First-principles data

PtAl2 in Fm-3m, Hf migration by the vacancy mechanism, on Al's site, paired with a vacancy of Al by optB86b-vdW on r²SCAN geometries (remark: not checked against measurements; activation energies built on it missed their lab check) → migration barrier (in all three dimensions) 0.98 eV, top of the highest hop in which the guest moves (above the lowest guest-vacancy pair) 0.79 eV